## clean Mo(110) surface, surface Mo atom (bonded to H and 10 Mo, and to C and Ga of the adsorbate; 0.1 Å above the adsorbate-free surface's top heavy atom; one of 2 alike) beside intact adsorbed GaEt3, coverage 0.89 per nm²
PBEsol ΔSCF on r2SCAN+rVV10 geometries results
remark: its lab check passed, but had no case like this; at best metastable, as a reacted form is lower
binding energy of the Mo 3d5/2 photoemission line (zero at the Fermi level, calibrated using one measured line): 227.81 eV
Mo 3d5/2 CLS relative to the substrate component: -0.09 eV

## dimerized Si(100)-(2×1) surface saturated with one H atom per dimer atom, reaction Si-H* + Hf(NMe2)4 → Si-NMe2* + HfH(NMe2)3 (Hf(NMe2)4 = tetrakis(dimethylamido)hafnium) at a full inhibitor layer of butylphosphonic acid (bound by BuPO3H2 + H* → PC4H10O3* + H2; 5.1 per nm²), less one molecule per cell,, 1.18 nm² cell, gas at 10 Pa
transition-state theory on rev-vdW-DF2//r2SCAN+rVV10 results
remark: not checked against measurements; a structure isn't fully relaxed; a surface atom is drawn up, over an unknown barrier; from a constrained structure, not a true saddle; other bonds change too; the final products' energy is unknown; with estimated vibrations
log10 of the site-normalized net reaction rate in s⁻¹ at 150 °C, with competing channels neglected: -49.2
log10 of the site-normalized net reaction rate in s⁻¹ at 250 °C, with competing channels neglected: -40.9
log10 of the site-normalized net reaction rate in s⁻¹ at 350 °C, with competing channels neglected: -35.3

## (101) surface of α-cristobalite SiO2 with a single-silanol density of 4.9 nm⁻², etch step (*O)3SiF + HF(g) + MeOH(g) → (*O)2SiF2 + *OH + CH3OH(g) (HF breaking the Si-O back bond, with MeOH as the proton's relay), 1.63 nm² cell
r2SCAN+rVV10 results
remark: this method missed its lab check on barriers; a better way to the gas may need less
maximum energy increase from any state to any later state along the reaction path, counting desorption: 1.61 eV

## clean Cu(111) surface, surface Cu atom (bonded to 9 Cu, and to O of the adsorbate; 0.1 Å above the adsorbate-free surface's top heavy atom) beside intact adsorbed BuOH, coverage 1.14 per nm²
PBEsol ΔSCF on r2SCAN+rVV10 geometries results
remark: its lab check passed, but had no case like this
binding energy of the Cu 2p3/2 photoemission line (zero at the Fermi level, calibrated using one measured line): 932.44 eV
Cu 2p3/2 CLS relative to the substrate component: -0.37 eV

## InGaZnO4 in a low-density amorphous state at 5.53 g/cm³, Ga atom (bonded to 5 O; to 4 O without the defect; 2.43 Å from the defect) at interstitial H (charge -1; as a hydroxyl; nearest metals Ga at 2.4 Å, Zn at 2.5 Å, Zn at 2.5 Å, Zn at 2.9 Å and Ga at 3.1 Å)
r2SCAN results
remark: not checked against measurements; a learned potential made the glass; it may ionize in a larger cell; metals trap two of the electrons, and in HSE06 such forms are almost never as stable as charge +1; includes a lasting rearrangement of the glass; without the cell's charged background, about 0.2 eV higher per unit of positive charge; with the core hole its sign may differ
ΔE_B(Ga 1s, initial state) with respect to the pristine-film Ga average: -0.15 eV
change in the atom's initial-state Ga 1s binding energy on introducing the defect: -0.42 eV

## gaseous 1-isopropylcyclopentadiene (iPrCpH), C atom (bonded to H and 2 C; C-C 1.35 to 1.46 Å; the higher in binding energy of 2 such), isolated molecule
r2SCAN+rVV10 results
C–H bond length: 1.08 Å

## amorphous phase of In-Ga-Zn-O with 3:1:2 cation stoichiometry, O atom (bonded to 2 In, 1 Ga and 1 Zn; 3.04 Å from the defect) at interstitial H (charge -1; as H on metal; nearest metals In at 1.8 Å, In at 2.1 Å, Zn at 2.6 Å, Ga at 3.1 Å and In at 3.2 Å)
HSE06 on r2SCAN geometries results
remark: such values missed their lab check; a learned potential made the glass; usually not the lowest form at this charge
¹⁷O QCC (C_Q): 3.98 MHz

## CH2CH2CH2CH2CH2CH2 ring adsorbed on Ir(111)
optB88-vdW//rev-vdW-DF2 results
remark: the same calculation in rev-vdW-DF2 missed its lab check
adsorption energy E_ads (negative = bound): -0.79 eV
ΔE_f [CH4(g)/H2(g) reference]: 3.03 eV